{"formula": "ScZr₃Sn₂", "sg": "P-4m2", "case": "V_Zr⁰ center (8-fold site), 24-atom cell", "xc": "r²SCAN", "density of states within about 0.4 eV of the Fermi level [states/eV per atom]": 0.831}
{"formula": "Pt5NiAl9", "sg": "P3m1", "case": "neutral Al vacancy (site 4 of 9), 45-atom cell", "xc": "vdW-DF3-opt2", "remark": "doubtful", "density of states within about 0.4 eV of the Fermi level [states/eV per atom]": 0.249}
{"formula": "Ti₃Ir₂CuGaAl₂", "sg": "Amm2", "case": "Ga_Al⁰ center, 27-atom cell", "xc": "r²SCAN", "density of states within about 0.4 eV of the Fermi level [states/eV per atom]": 0.473}
{"formula": "La₂AgGa₂", "sg": "C2/m", "xc": "optB88-vdW", "density of states within about 0.4 eV of the Fermi level [states/eV per atom]": 0.871}
{"formula": "Hf₃TiZn", "sg": "Cmcm", "xc": "r²SCAN", "density of states within about 0.4 eV of the Fermi level [states/eV per atom]": 1.010, "energy of mixing from Ti4Zn and Hf4Zn in the I4/mmm structure [meV/atom]": 20.02}
{"formula": "Co₄Pd₃", "sg": "P3m1", "xc": "BEEF-vdW", "density of states within about 0.4 eV of the Fermi level [states/eV per atom]": 1.077, "spin polarisation near the Fermi level [%]": -70.03, "largest spin moment on one atom [μB]": 1.964}
{"formula": "Bi2Pd", "sg": "Fm-3m", "case": "Mg substituting for Bi, 1 in 16", "xc": "GGA-PBEsol", "density of states within about 0.4 eV of the Fermi level [states/eV per atom]": 0.415}
{"formula": "Ru₂Al₃", "sg": "I4/mmm", "case": "Li_Ru center, 1 in 18", "xc": "optB88-vdW", "density of states within about 0.4 eV of the Fermi level [states/eV per atom]": 0.307}
{"formula": "LaIr2Ge", "sg": "I41/amd", "case": "neutral Ir vacancy (site 2 of 3), 32-atom cell", "xc": "GGA-PBEsol", "density of states within about 0.4 eV of the Fermi level [states/eV per atom]": 0.478}
{"formula": "NbO", "sg": "Pm-3m", "xc": "HSEsol", "density of states within about 0.4 eV of the Fermi level [states/eV per atom]": 0.264}
{"formula": "CaPtGe", "sg": "Imm2", "xc": "GGA-PBEsol", "density of states within about 0.4 eV of the Fermi level [states/eV per atom]": 0.376}
{"formula": "MoN", "sg": "P6₃/mmc", "case": "Pt_Mo center (site 2 of 2), 1 in 16", "xc": "HSE", "remark": "doubtful", "density of states within about 0.4 eV of the Fermi level [states/eV per atom]": 0.301}
{"formula": "tetragonal Mo₅Si₃", "sg": "I4/mcm", "case": "substitutional vanadium on the Mo site (6-fold site), 5% V", "xc": "r²SCAN+rVV10", "density of states within about 0.4 eV of the Fermi level [states/eV per atom]": 0.602}
{"formula": "RuIr₃", "sg": "Pm-3m", "xc": "r²SCAN+SOC", "density of states within about 0.4 eV of the Fermi level [states/eV per atom]": 0.871}
{"formula": "TaW2Mo", "sg": "Pmmm", "case": "neutral W vacancy (next to 4 Mo and 4 W), 32-atom cell", "xc": "r²SCAN", "density of states within about 0.4 eV of the Fermi level [states/eV per atom]": 0.567}
{"formula": "MAX-phase V₂GaC", "xc": "r²SCAN+SOC", "density of states within about 0.4 eV of the Fermi level [states/eV per atom]": 0.560}